Calculated properties

diamond cubic Sn
functional: optB88-vdW
density of electronic states g(E) within roughly 0.2 eV on either side of the Fermi level: 0.086 states/eV per atom

TiGeAs (I4mm)
functional: optB88-vdW
density of electronic states g(E) within roughly 0.2 eV on either side of the Fermi level: 0.410 states/eV per atom
mean magnitude of the group velocity on the Fermi surface: 5.322 10⁵ m/s

Ti3Rh (Pm-3m)
functional: HSE12
density of electronic states g(E) within roughly 0.2 eV on either side of the Fermi level: 0.694 states/eV per atom
mean magnitude of the group velocity on the Fermi surface: 4.084 10⁵ m/s

Ni2TiSi (P6_3/mmc, hexagonal), cell parameters taken from ScNi2Si
functional: GGA-PBEsol
density of electronic states g(E) within roughly 0.2 eV on either side of the Fermi level: 0.855 states/eV per atom

Sc4Y (I4/mmm, tetragonal)
functional: GGA-PBEsol
density of electronic states g(E) within roughly 0.2 eV on either side of the Fermi level: 1.802 states/eV per atom
G_Hill: 24.05 GPa
modulus of elasticity (Hill average): 62.34 GPa
elastic constant C11: 90.48 GPa
elastic constant C12: 19.20 GPa
elastic constant C13: 43.04 GPa

AgMgBa (I4/mmm, tetragonal)
functional: GGA-PBEsol
density of electronic states g(E) within roughly 0.2 eV on either side of the Fermi level: 0.770 states/eV per atom
G_Hill: 10.42 GPa
modulus of elasticity (Hill average): 27.50 GPa
elastic constant C11: 41.75 GPa
elastic constant C12: 16.97 GPa
elastic constant C13: 21.44 GPa

Co8N (Fm-3m, cubic)
functional: HSE06
remark: doubtful: the cells may be in different spin or electronic states, so their differences needn't come from the stated change
density of electronic states g(E) within roughly 0.2 eV on either side of the Fermi level: 0.418 states/eV per atom
electron spin polarization in an energy window around EF: -35.69 %
highest spin moment of any atom: 1.991 μB

BiSc2O2 (I4/mmm, tetragonal)
functional: HSE06
density of electronic states g(E) within roughly 0.2 eV on either side of the Fermi level: 0.091 states/eV per atom

AuZr2Y (P4mm, tetragonal), cell parameters taken from YZr2Ni
functional: GGA-PBEsol
density of electronic states g(E) within roughly 0.2 eV on either side of the Fermi level: 0.919 states/eV per atom
mean magnitude of the group velocity on the Fermi surface: 2.978 10⁵ m/s
isotropically averaged Drude plasma energy: 4.015 eV
basal-plane Drude plasma energy ħω_p: 4.168 eV
ωp ∥ c: 3.690 eV
⟨ρλ⟩ (orientational average): 12.28 10⁻¹⁶ Ω m²

Cu2Zn3 (R-3m)
functional: GGA-PBEsol
density of electronic states g(E) within roughly 0.2 eV on either side of the Fermi level: 0.211 states/eV per atom

InBSb2 (P-4m2, tetragonal), +1% [100] uniaxial strain
functional: r2SCAN+D4
density of electronic states g(E) within roughly 0.2 eV on either side of the Fermi level: 0.078 states/eV per atom
E(ε) − E(0): 0.675 meV/atom
uniaxial normal stress (compression negative): 0.815 GPa

Ga2SbS4 (I4/m, tetragonal)
functional: mBEEF
remark: doubtful: a missing or small moment may come from starting with too little spin, or none
density of electronic states g(E) within roughly 0.2 eV on either side of the Fermi level: 0.721 states/eV per atom